| Formula | Space group | Case | Theory | Remark | Result |
|---|---|---|---|---|---|
| HfO2/SiO2 on Si0.5Ge0.5(001) strained to Si | - | Si atom (bonded to 2 O at 1.63 Å, 1 Ge at 2.34 Å and 1 Si at 2.34 Å; 0.6 Å into the Si0.5Ge0.5 from the Si0.5Ge0.5/SiO2 interface at the channel's upper face) in a stack | r2SCAN ΔSCF on HSE06 geometries | atoms' shifts narrowly missed their lab check; one small model of the interface; the alloy is an ordered stand-in; the frozen core made Si's shifts 12% too large in test molecules | Si 2p binding energy shift relative to the average inside the Si0.5Ge0.5 layer 1.57 eV |
| Cu | Fm-3m | Al-O pair (Al on Cu's site and interstitial O), 108-site supercell, 3.24 Å apart, sharing 3 host neighbours, O beside 6 Cu | DFT-r2SCAN | - | excess relaxation volume of the pair over the two separated defects combined 0.0 Å³; greatest distance moved by a host atom 0.20 Å; Bader charge on Al 1.69 e; shortest aluminum-copper distance 2.50 Å; off-center displacement of Al 0.09 Å; Bader charge on O -1.15 e |
| substitutional N on the O site in amorphous In-Zn-O (In:Zn = 5:1) | - | charge 0, with N bonded to In at 2.10 Å, In at 2.14 Å, In at 2.20 Å, In at 2.39 Å | DFT-r2SCAN | a learned potential made the glass | AIM charge q(N) of that atom -1.19 e |
| two-Si-backed N dangling-bond trap near the Si3N4-on-Si(001) interface | - | 4.1 Å deep in a-Si3N4, measured from interface 2 | TASK | one site in one model; one charge is only metastable; the glass itself may hold the carrier; the same calculation in HSE06 missed its lab check | trap energy ET − EV for the 0/-1 transition, referenced to the Si valence band -0.64 eV |
| reaction CCHCH2CHCCH2CH2CHO* + O* → CCHCH2CCCH2CH2CHO* + OH* on the Ru(0001) surface | - | - | optB88-vdW//rev-vdW-DF2 | the same calculation in rev-vdW-DF2 missed its lab check | Ea relative to separately adsorbed reactants 1.35 eV |
| interstitial Ru in amorphous Zr2Al2O7 | - | averaged over cells with only the lowest-energy site of each counted | PBEsol on r2SCAN geometries | not checked against measurements; a learned potential made the glass | (4+/3+) thermodynamic transition level above the valence band edge 0.79 eV; (3+/2+) thermodynamic transition level above the valence band edge 1.59 eV; (2+/0) thermodynamic transition level above the valence band edge 2.04 eV; acceptor ionization energy (0/1−) 3.62 eV |
| Cl⁻ + WH2Cl2⁺ ion-pair channel of gas-phase WH2Cl3 under electron impact | - | - | ωB97M-V//ωB97X-D3(BJ) | not checked against measurements; a structure keeps a stray imaginary mode | 0 K thermochemical limit for the reaction 8.14 eV |
| CH3CH(CH3)NCCH2 adsorbed on the (111) facet of CoSi2 with Si as the terminating layer | - | - | detailed balance with unit sticking on optB88-vdW//rev-vdW-DF2 | the same calculation in rev-vdW-DF2 missed its lab check on binding energies | lg(k_des/s⁻¹) at T = 200 °C -5.4; lg(k_des/s⁻¹) at T = 300 °C -1.1; lg(k_des/s⁻¹) at T = 400 °C 1.9 |
| breaking of the silicon–oxygen bond of Si(OH)2F-OSiH3, a cluster mimicking SiO2, by the F⁻ anion with the NH4⁺ cation in water | - | 1 M pre-complexed etchant, +3 explicit H2O, associative route | ωB97M-V/C-PCM//B3LYP-D4 | this method missed its lab check | Gibbs free energy of the reactant complex relative to the separated reactants at 25 °C 5.8 kJ/mol; ΔG of TS1 for Si-F bond formation at 25 °C with respect to the separate reactants 27.0 kJ/mol; Gibbs free energy change for forming the intermediate adduct from the separated reactants at 25 °C -0.8 kJ/mol; Gibbs energy of the Si–O cleavage transition state (TS2) at 25 °C measured from the reactants at infinite separation 56.7 kJ/mol; ΔGPC relative to isolated reactants (T = 25 °C) 20.2 kJ/mol |
| baddeleyite-type HfO2 | - | Si(Hf)-Ti(Hf) complex, charge 0, C1 symmetry, local vibrational mode: the highest of 2, mainly a stretch of O-Si | DFT-r2SCAN | its lab check passed, but had no case like this | Δω_harm (²⁸Si→³⁰Si at defect Si) -4.9 cm^-1; change in harmonic vibrational frequency on ¹⁸O labelling of one ¹⁶O lying 1.65 Å from the Si of the defect -38.0 cm^-1 |
| interstitial Al in amorphous TiO2 | - | +3 charge state, Fermi level at the middle of the gap, averaged over supercells using the most stable site in each | PBEsol on r2SCAN geometries | not checked against measurements; a learned potential made the glass | incorporation energy with respect to bulk Al -6.21 eV; solution energy referenced to the isolated Al atom -10.02 eV |
| Al(CH3)ClF on the Al/Rh-terminated (110) surface of RhAl | - | - | optB88-vdW//rev-vdW-DF2 | the same calculation in rev-vdW-DF2 missed its lab check on binding energies; some starts fell apart, so it may be short-lived | Gibbs free energy change on adsorption (harmonic) at 200 °C and 10 Pa -0.56 eV; Gibbs free energy change on adsorption (harmonic) at 300 °C and 10 Pa -0.29 eV; Gibbs free energy change on adsorption (harmonic) at 400 °C and 10 Pa -0.02 eV |
| La occupying one Hf lattice site in an orthorhombic-phase Hf0.5Zr0.5O2 stack with W(001) contacts on both sides | - | 2.4 Å from the electrode's outer plane at interface 1, at a site bonded to 6 O, 7.5×10¹³ per cm² | DFT-PBEsol | one site in one model; includes another atom's leaving its site; the oxide holds a little charge at the Fermi level; only its sign was checked against measurements | ΔSBH for electrons (positive = increase in effective work function) 0.06 eV |
| intrinsic stacking fault on (1 1 1) with displacement vector 1/6[1 1 -2] in fcc Rh | - | - | RPBE | not checked against measurements | stacking fault energy 0.198 J/m² |
| In-Ga-Zn oxide (amorphous, 1:4:1 metal atomic ratio) | - | O atom (neighbours Ga at 1.94 Å (which has 4 O), Ga at 1.95 Å (4 O), Ga at 2.06 Å (5 O), Zn at 2.31 Å (5 O)), no defects, quench #1 | LAK ΔSCF on r2SCAN geometries | not checked against measurements; a learned potential made the glass | O 1s core-level shift (CLS) from the mean O binding energy in the pristine film 1.09 eV |
| low-k organosilicate glass (SiCOH) with a 2:3 CH3:Si ratio (Si27C18O45H54 supercell) | - | reaction Si-CH3 + HCl → Si-Cl + CH4 of one molecule with one Si-CH3 bond, prior to cleavage of a single 1.84 Å Si–C bond chosen for a low-lying transition state, molecule next to it, target Si bearing 3 O and 1 C, departing C bearing 3 H and 1 Si at 109°, 112° and 112° to that bond | r2SCAN+rVV10 | the glass is a bond-switching model | Si(attacked)–C(leaving) distance 1.84 Å; Si–Cl distance (attacked atom to the molecule's Cl) 3.73 Å; internuclear distance r from the transferred H to the Cl of the attacking molecule 1.32 Å; distance of the transferred hydrogen atom from the leaving carbon atom 3.29 Å |
| hydrogen at an interstitial site near the junction of monoclinic-phase HfO2(001) and amorphous SiO2 | - | 0.6 Å into the monoclinic HfO2 from interface 2, bonded to 1 O at charge +2, bonded to 1 Hf + 1 Si at charge -1 | TASK | one site in one model; a lower state of another sort isn't counted; the H stays a proton, with its electrons on the stack's own atoms; its depth differs with its charge; the same calculation in HSE06 missed its lab check | disproportionation energy U_eff for 2 D^q → D^(q+1) + D^(q−1), q = +1 5.13 eV; disproportionation energy U_eff for 2 D^q → D^(q+1) + D^(q−1), q = 0 -2.07 eV |
| Mg-doped m-HfO2 (P21/c), 6.25 cat% Mg, with 3.12% compensating O vacancies | - | fully relaxed, single Hf30Mg2O62 SQS | r2SCAN+rVV10 | - | direction-averaged clamped-strain static permittivity 16.5; minimum principal static dielectric constant (clamped, constant strain) 14.3; intermediate principal static dielectric constant (strain-clamped) 17.1; maximum principal value of the clamped static dielectric tensor (constant strain) 18.1 |
| clean (100) surface of TiN | - | full inhibitor layer of butanethiol (bound by BuSH → C4H9S* + ½ H2), 1.78 nm² supercell, coverage of 5.6 molecules/nm² | r2SCAN+rVV10 | its electronic state is in doubt | diameter of the largest hole left once the weakest-bound molecule is removed 0.3 Å; fraction of surface area covered by the molecules' vdW spheres 1; diameter of the largest gap in the layer 0.1 Å; mean h_top of the molecules, measured from the surface 7.6 Å |
| sublimation Al3(OMe)3Cl6(s) → Al3(OMe)3Cl6(g) | - | molecular solid, P21/c, 4 f.u. per primitive cell | PBE0-D4//rev-vdW-DF2 | the same calculation in rev-vdW-DF2 missed its lab check on differences between like compounds | sublimation energy excluding zero-point and thermal contributions 117.3 kJ/mol; molar enthalpy of sublimation at T = 298 K 111.5 kJ/mol; van der Waals (D4) contribution to the static-lattice sublimation energy 107.8 kJ/mol |
| pair of neutral Cr and Ir atoms in vacuum | - | lowest-lying state found, central collision (b = 0), energy in the centre-of-mass frame | scalar-relativistic MP2 | not checked against measurements | r_min(E = 300 eV) 0.848 Å; r_min(E = 1000 eV) 0.639 Å; r_min(E = 3000 eV) 0.4607 Å |
| amorphous Si2N2O with 1.7 NH2, 3.4 OH and 3.4 NH per nm² | - | reaction N-H* + MoOCl4 → N-MoOCl3* + HCl, 1.18 nm² cell, gas at 10 Pa | transition-state theory on optB88-vdW//r2SCAN+rVV10 | r2SCAN+rVV10 missed its lab check on sticking probabilities; a lower path may exist; its edge-sharing tetrahedra may be unusually reactive; one patch of a glass that a learned potential made; other bonds change too; the slab has a lower form; with estimated vibrations | log10 of the net rate per site in s⁻¹ at 150 °C, for this reaction in the absence of competing ones 1.5; log10 of the net rate per site in s⁻¹ at 250 °C, for this reaction in the absence of competing ones 1.2; log10 of the net rate per site in s⁻¹ at 350 °C, for this reaction in the absence of competing ones 0.7; log10 of the net rate per site in s⁻¹ at 450 °C, for this reaction in the absence of competing ones 0.4 |
| reaction MoH2Cp2(g) + 2 SiHCl3(g) + 2 H2(g) → MoSi2(s) + 2 CpH(g) + 6 HCl(g) | - | - | rev-vdW-DF2 | this method missed its lab check, putting depositions too far uphill | electronic energy of reaction 3.23 eV; Gibbs free energy change at 200 °C for gaseous reactants and products each at 1 bar 1.15 eV; Gibbs free energy change at 300 °C for gaseous reactants and products each at 1 bar 0.71 eV; Gibbs free energy change at 400 °C for gaseous reactants and products each at 1 bar 0.28 eV |
| interstitial H in amorphous In-Ga-Zn-O with an In:Ga:Zn atomic ratio of 5:1:3 | - | structure 6, 168 atoms per cell | DFT-HSE06 | a learned potential made the glass; the activation energy is too high, to judge by measurements | percolation threshold energy for long-range hopping above the most stable site, charge state +1 1.52 eV |